At the scalar-relativistic CCSD(T) level, an isolated Sc⁰–Lu⁰ atom pair (different orbitals for different spins, lowest state found) (remark: unlike r2SCAN's) shows a net number of unpaired spins (1.6 Å apart) of 0.00, a net number of unpaired spins (1.8 Å apart) of 0.00 and a net number of unpaired spins (2 Å apart) of 0.00. According to r2SCAN, a Zn atom (bonded to 4 O; 3.97 Å from the defect) at an O vacancy holding one H (charge +1; as H on metal; the missing O was bonded to 1 Ga and 3 Zn; nearest metals Zn at 1.5 Å, Zn at 2.1 Å, Zn at 2.1 Å, Ga at 2.4 Å and Zn at 3.4 Å) in a-GaZnO (Ga:Zn = 1:5) (remark: such values missed their lab check; a learned potential made the glass) has a quadrupole coupling C_Q of ⁶⁷Zn of 11.1 MHz and a field-gradient asymmetry η of 0.75. At the ωB97M-V//ωB97X-D3(BJ) level, gaseous IrCp(PH3) (name: (cyclopentadienyl)(phosphine)iridium) shows a Ir 5d share of the extra electron's orbital in the relaxed anion of 57 %, a C 2p share of the extra electron's orbital in the relaxed anion of 25 %, a H 1s share of the extra electron's orbital in the relaxed anion of 8 %, a P 3p share of the extra electron's orbital in the relaxed anion of 5 %, a share of the extra electron's orbital in the relaxed anion that lies outside the free atoms' occupied shells of 5 % and a root-mean-square radius of the extra electron's orbital in the relaxed anion of 1.9 Å. At the r2SCAN+rVV10 level, the reaction InH2* + F* + SiH4(g) → InH3* + SiH3F(g) at a top In atom (originally bonded to 6 F) on (01-12) surface of InF3 (1.17 nm^2 surface supercell) (remark: not checked against measurements; a state may be metastable) shows a reaction energy of the ligand's uptake of 0.02 eV. According to DD-RSH-CAM, interstitial Ni in cubic BAs (space group F-43m) (remark: a lower state may be missing; a further charge may be stable; this method missed its lab check) has a highest stable charge of 1 e and a lowest stable charge of 0.00 e. According to RPBE, the Σ9 (221)[1-10] symmetrical tilt grain boundary of face-centred cubic Ir (remark: not checked against measurements) has a work of separation of 3.59 J/m². According to PBEsol on rescaled r2SCAN geometries, cleavage through a sheet of As on Si sites in the (100) plane of Si (space group Fd-3m) (1.69 As per nm² or 1 per 4 primitive cells of the plane, neutral cell, cut between atomic planes 1.36 Å apart) (remark: not checked against measurements; may be of another magnetic state) has a change in the rigid work of separation per As atom (from the pure crystal's) of -1.82 eV, a peak traction (in rigid separation, estimated at r2SCAN's peak opening) of 28.6 GPa and a relative change in the peak traction (from the pure crystal's, estimated at r2SCAN's peak opening) of -5.0 %. At the LAK on r2SCAN geometries level, an O atom (bonded to 1 In and 2 Ga; 3.50 Å from the defect) at an O vacancy holding one H (charge +1; as H on metal; the missing O was bonded to 2 In and 1 Ga; nearest metals In at 2.1 Å, In at 2.2 Å, Ga at 2.9 Å, Zn at 3.8 Å and Zn at 4.1 Å) in low-density amorphous InGaZnO4 (5.53 g/cm³) (remark: such values missed their lab check; a learned potential made the glass) shows a quadrupole coupling C_Q of ¹⁷O of 3.93 MHz. At the binary-encounter-Bethe (BEB) theory on Hartree-Fock orbitals with an ωB97M-V threshold level, gaseous HNO3 (name: nitric acid) (remark: not checked against measurements) shows an electron-impact ionization rate coefficient (Maxwellian electrons, kT = 2 eV) of 2.4e-17 m³/s, an electron-impact ionization rate coefficient (Maxwellian electrons, kT = 3 eV) of 3.2e-16 m³/s, an electron-impact ionization rate coefficient (Maxwellian electrons, kT = 5 eV) of 3.2e-15 m³/s and an electron-impact ionization rate coefficient (Maxwellian electrons, kT = 10 eV) of 2.3e-14 m³/s. At the transition-state theory on r2SCAN+rVV10 (no better than guessing on published processes) level, the initial uptake of bis(ethylbenzene)molybdenum after the inhibitor butanal (100 Pa; a layer with a one-molecule gap in each cell wherever it stays) on bare TiN(100) versus amorphous Al2O3 with 7.2 OH per nm² (precursor at 10 Pa) (remark: this method missed its lab check on sticking probabilities; first steps on ideal surfaces, not a film's selectivity; one patch of a glass that a learned potential made; the slab has a lower form; this approach missed its lab check on selectivity; uptake on Al2O3 is rough; uptake on TiN(100) is rough) shows a log10 of the uptake rate on TiN(100) over that on Al2O3 (150 °C) of -8.0. At the r2SCAN+rVV10//rev-vdW-DF2 level, CH3C(CH2)N* → CH3C(CH)N* + H* on the Si-terminated (10-11) surface of hexagonal MoSi2 (remark: the same calculation in rev-vdW-DF2 missed its lab check) shows an activation barrier from the adsorbed reactant of 0.86 eV. According to r2SCAN, t-phase ZrO2 (P42/nmc) with 6.25% Sc (cation-site basis) and 1.56% compensating O vacancies (O-site basis) (in-plane lattice fixed to the polar phase's (001) plane at -1% biaxial strain, most stable orientation of this phase, one Zr30Sc2O63 special quasirandom structure) (remark: not checked against measurements) has a shortest edge of the pseudocubic cell of 5.020 Å, a middle edge of the pseudocubic cell of 5.107 Å and a longest edge of the pseudocubic cell of 5.223 Å. According to transition-state theory on r2SCAN+rVV10, tetrakis(dimethylamido)hafnium adsorbed on a full inhibitor layer of trimethylamine (bound by NMe3 → C3H8N* + ½ H2; 3.4 per nm²), less one molecule per cell, on clean W(110) (simulation cell cross-section 1.48 nm²) (remark: not checked against measurements; with estimated vibrations) has a Arrhenius activation energy of molecular desorption (250 °C) of 0.79 eV, a log10 of the prefactor of molecular desorption in s⁻¹ (250 °C) of 19.1, a log10 of the rate constant of molecular desorption in s⁻¹ (150 °C) of 9.7, a log10 of the rate constant of molecular desorption in s⁻¹ (250 °C) of 11.5 and a log10 of the rate constant of molecular desorption in s⁻¹ (350 °C) of 12.7. At the r2SCAN+rVV10 level, the reaction Mo(CO)6 → Mo(CO)5* + CO at a full inhibitor layer of butylphosphonic acid (bound by BuPO3H2 + OH* → PC4H10O3* + H2O; 5.4 per nm²) on amorphous Al2O3 surface bearing 7.2 OH groups per nm² (simulation cell cross-section 1.11 nm²) (remark: not checked against measurements; a structure isn't fully relaxed; from a constrained structure, not a true saddle; one patch of a glass that a learned potential made; the reference layer relaxed to a lower form; the slab has a lower form) shows a transition-state energy (relative to the separated reactants) of 11.55 eV and an activation barrier (from the adsorbed state) of 12.03 eV. At the harmonic transition-state theory on rev-vdW-DF2 level, the reaction Rh(acac)3* → Rh(CH3C(O)CHC(CH2)O)(acac)2* + H* on Rh(111) precovered with 3.8 NH per nm² (1.57 nm² cell, acac: acetylacetonate) (remark: this method missed its lab check on clean surfaces' barriers; any barrier to entering the layer is left out; may be too fast, as any rise to the separated fragments isn't counted) shows a log10 of the reaction probability per collision from the gas (300 °C, if the layer doesn't block it) of -0.2. According to LAK + Boltzmann transport with a constant mean free path, Hf3AlN (space group Cmcm) (r2SCAN-optimized geometry with lattice parameters a < c < b) (remark: the same calculation in r2SCAN missed its lab check; so anisotropic that a polycrystal's value can lie far from the mean) has an apparent carrier density from the size of the mean Hall coefficient at 295 K of 1.25 ×10²² cm⁻³ and a Hall mobility at 295 K per nm of mean free path of 3.23 cm²/(V s). According to r2SCAN+rVV10, one H2 molecule in porous OSG (SiCOH) with CH3/Si = 2/3 (Si27C18O45H54 cell) (remark: not checked against measurements; the glass is a bond-switching model; in some cells a lower path may be missing, or the gas only turns or shifts at the saddle, or the top is approximate, as no saddle converged, or one of the path's saddles is unconfirmed, so the barrier may be too low) has a barrier to permeation (highest point of the easiest path through the glass, relative to the free gas, median over 5 cells) of -0.04 eV, a barrier to permeation with zero-point energy (highest point of the easiest path through the glass, relative to the free gas, median over 5 cells) of -0.01 eV, a barrier to diffusion (highest point of the easiest path through the glass, relative to the lowest site, median over 5 cells) of 0.06 eV and a barrier to diffusion with zero-point energy (highest point of the easiest path through the glass, relative to the lowest site, median over 5 cells) of 0.03 eV. At the r2SCAN+rVV10//rev-vdW-DF2 level, the splitting of SiCl3CH3* into CH3* and SiCl3* on the CoSi2(111) surface with silicon as the outermost layer (remark: the same calculation in rev-vdW-DF2 missed its lab check; a structure isn't fully relaxed) shows an activation barrier from the adsorbed reactant of 2.05 eV and an energy of the transition state relative to the gas-phase reactant of 1.62 eV. At the RPBE//PBE0-D3(BJ) level, the gas-phase reaction HCOOH → CO2 + H2 (remark: not checked against measurements) shows a reaction enthalpy at 298 K of -35.9 kJ/mol. According to ωB97M-V//PBE0-D3(BJ), the gas-phase reaction Ir(Me-amd)(CO)2 → Ir(Me-amd)(CO) + CO (Me-amd: N,N'-dimethylacetamidinato) (remark: not checked against measurements) has a bond dissociation enthalpy at 298 K of 262.9 kJ/mol, a Gibbs energy of reaction at 298 K and 1 bar of 215 kJ/mol, a Gibbs energy of reaction at 500 K and 1 bar of 181 kJ/mol and a Gibbs energy of reaction at 700 K and 1 bar of 147 kJ/mol. At the r2SCAN+rVV10 on rescaled rev-vdW-DF2 geometries level, C in place of one Al atom 4.9 Å below the Al/Sc-terminated Al3Sc(111) surface (C relaxes off the site) (remark: the same calculation in rev-vdW-DF2 missed its lab check on pure metals) shows a substitution energy (C taken from gaseous CH4 minus 2 H2, Al returned to solid Al) of 3.55 eV. According to r2SCAN-D4//PBE0-D3(BJ), the gas-phase reaction TiCl3(NEt2) → TiCl3(NHEt) + C2H4 (remark: not checked against measurements) has a reaction enthalpy at 298 K of 91.7 kJ/mol. According to optB88-vdW//rev-vdW-DF2, O2 adsorbed on Al-terminated γ-TiAl(110) (remark: the same calculation in rev-vdW-DF2 missed its lab check on binding energies; a stray imaginary mode, so a lower structure may lie near; some starts fell apart, so it may be short-lived) has a harmonic free energy of adsorption at 10 Pa (200 °C) of -1.05 eV, a harmonic free energy of adsorption at 10 Pa (300 °C) of -0.82 eV and a harmonic free energy of adsorption at 10 Pa (400 °C) of -0.60 eV. According to PBE0-D3(BJ)/SMD//B3LYP-D4, the cleavage of the Zr–O bond by HBr in water for the Zr(OH)3-OZr(OH)3 cluster model of ZrO2 (via initial addition of the incoming ligand to the metal, 1 M etchant as a preformed complex, 3 added explicit waters) (remark: this method missed its lab check; includes the metal's uptake of water; the metal may hold too few waters; forms with a further bridge, which can be much lower, were left out) has a Gibbs energy of the reactant complex relative to the separated reactants (25 °C) of -76.1 kJ/mol, a Gibbs energy of the first transition state relative to the separated reactants (Zr-Br forms, 25 °C) of -47.9 kJ/mol, a Gibbs energy of the intermediate relative to the separated reactants (with the bond whole and a new group other than water on the metal, 25 °C) of -85.0 kJ/mol, a Gibbs energy of the second transition state relative to the separated reactants (Zr-O breaks, 25 °C) of -40.9 kJ/mol and a Gibbs energy of the product complex relative to the separated reactants (25 °C) of -52.3 kJ/mol.